- Cu [Fm-3m], under a constant hydrostatic tension of 2 GPa, in tension along [100], other stresses relaxed, stress and strain counted from the hydrostatic state: r²SCAN (remark: past the first instability in r2SCAN) separation of the neighboring copper atoms pulled apart most under tensile loading to 12.5% strain 2.656 Å, separation of the neighboring copper atoms pulled apart most under tensile loading to 15% strain 2.685 Å, separation of the neighboring copper atoms pulled apart most under tensile loading to 17.5% strain 2.715 Å, separation of the neighboring copper atoms pulled apart most under tensile loading to 20% strain 2.747 Å, separation of the neighboring copper atoms pulled apart most under tensile loading to 22.5% strain 2.779 Å, separation of the neighboring copper atoms pulled apart most under tensile loading to 25% strain 2.812 Å